First-principles data

According to CAM-B3LYP, LuScB2O6 (R-3, no. 148) (uniaxial strain ε = +0.5% along [0001]) has a calculated smallest direct gap of 9.949 eV, an E_strained − E_unstrained of 0.122 meV atom⁻¹ and a σ_uniaxial (tensile > 0) of 0.736 GPa. According to DFT-HSE06, Rb3NbSeTe3 (R3m) (+2.4% biaxial strain in the (0001) plane) has a calculated smallest direct gap of 1.968 eV. According to PBEsol+D3(BJ), Li7O2I3 (I4/mmm, no. 139) (cell parameters taken from Li7O2Br3) has a calculated smallest direct gap of 4.368 eV. According to DFT-HSE06, Sr4SbTe2Cl (I4/mmm, no. 139) ((100) in-plane biaxial strain of +1.2%) has a calculated smallest direct gap of 1.842 eV. At the r2SCAN0 level, Ca3Ga2Sb4 (C2/c) (remark: doubtful) shows a calculated smallest direct gap of 1.200 eV. According to DFT-HSE06, ordered Sc0.25Al0.75N (R3m, no. 160) has a calculated smallest direct gap of 4.461 eV. At the DFT-PBEsol level, GaS (Pnnm, no. 58) (uniaxial strain ε = +1% along [100]) shows a calculated smallest direct gap of 2.151 eV. Measurements on unstrained GaS (P63/mmc) find a smallest direct gap of 2.8 eV (298 K, approximate one-photon absorption edge). According to r2SCAN50, Be2Zn3S2Se3 (R3m, no. 160) has a calculated smallest direct gap of 5.853 eV.